GaN(0001) with 1.9 × 10¹⁴ HCl/cm² adsorbed on an initial termination of 75% Ga–OH and 25% Ga–H2O, simulation cell with a 1.05 nm² cross-section parallel to the surface by rev-vdW-DF2//r2SCAN+rVV10 (remark: a rebuilt layer, which a real surface needn't reach; the polar slab has an unscreened field; the starting surface has a lower form) → ΔV_vac relative to the unmodified surface, referenced to the bulk-like potential in the slab interior 0.40 eV
gas-phase DEA channel W(CO)4 + e⁻ → W(CO)3⁻ + CO by CCSD(T)//ωB97X-D3(BJ) (remark: not checked against measurements) → 0 K thermochemical threshold energy -0.11 eV
(010) 180° domain wall in orthorhombic Pca21 HfO2, locally Pbca wall with reversed tetragonal distortion and in-register polar layers, strained -1.5% along a and 0% along b by LDA on r2SCAN+rVV10 geometries (remark: not checked against measurements) → wall energy -47 mJ/m², Em of the whole wall for one step, with O retained in its cation tetrahedron 510.6 mJ/m²
V_N near the interface of coherently strained Al0.25Ga0.75N on GaN(0001), 0.9 Å into the GaN from interface 2, the N face, (000-1), of GaN against Al0.25Ga0.75N, total charge +2, reaction: H in the N vacancy → the vacancy + H on a nearby anion by r2SCAN + transition-state theory with a kT/h prefactor (remark: one path at one site in one model; not checked against measurements) → log10(k_forward [s⁻¹]), ZPE included, at 125 °C -15.2, log10(k_forward [s⁻¹]), ZPE included, at 400 °C -3.5, log10 of the ZPE-corrected reverse rate constant in s⁻¹ at 125 °C 5.2, log10 of the ZPE-corrected reverse rate constant in s⁻¹ at 400 °C 8.6